## MnGa₂SeS₃ (P1, No. 1)
r2SCAN meta-GGA results
B0: 43 GPa

## LiMn(PO4)F (P-1)
r2SCAN+U results
me* (DOS): 5.6 m_0
effective density of states at the conduction band edge at 300 K: 3.3e+20 per cm³
splitting between the lowest CB and the next like-spin CB: 0.14 eV
valence-band hole effective mass: 8.7 m_0
m*_DOS,h: 11 m_0
effective density of states for holes at T = 300 K: 9.4e+20 per cm³